Simulation summary

At the optB88-vdW//rev-vdW-DF2 level, the reaction Ru(CH2CHCHCH2)(PhEt)* → Ru(cyclo[C(CHCH3)CHCHCHCHCH])(CH2CHCHCH2)* + H* on Ru(0001) precovered with 7.5 O per nm² (1.59 nm² cell, PhEt: ethylbenzene) (remark: the same calculation in rev-vdW-DF2 missed its lab check on clean surfaces' barriers; an adsorbate's ring lies on the surface, and has nearly left its metal; an adsorbed state may be short-lived) shows an activation barrier from the adsorbed reactant of 0.41 eV.
According to r²SCAN+rVV10//rev-vdW-DF2, the reaction Ir(CH2CHCHCH2)(Cp)* → Ir(cyclo[CCHCHCHCH])(CH2CHCHCH2)* + H* on Ir(211) precovered with 7.7 NH per nm² (1.82 nm² cell) (remark: the same calculation in rev-vdW-DF2 missed its lab check on clean surfaces' barriers) has an activation barrier from the adsorbed reactant of 1.18 eV and an energy of the transition state less that on the clean surface, both relative to the gas of 3.52 eV.
At the optB88-vdW//rev-vdW-DF2 level, the reaction Rh(MeCp)(chd)* → Rh(cyclo[C(CH2)CHCHCHCH])(chd)* + H* on Rh(100) (chd: 1,3-cyclohexadiene) (remark: the same calculation in rev-vdW-DF2 missed its lab check; an adsorbed state has a lower form, perhaps behind a barrier) shows an activation barrier from the adsorbed reactant of 0.42 eV.
According to optB88-vdW//rev-vdW-DF2, the reaction MoCpN(CO)* → MoCpN* + CO* on Mo(110) precovered with 10.7 O per nm² (1.12 nm² cell) (remark: the same calculation in rev-vdW-DF2 missed its lab check on clean surfaces' barriers; the layer rearranges into a higher form than its reference, and a lower one may exist; the layer has a lower arrangement that the search missed; the barrier may be far too high, as the path may not begin at the reactant's lowest pose) has an activation barrier from the adsorbed reactant of 1.34 eV.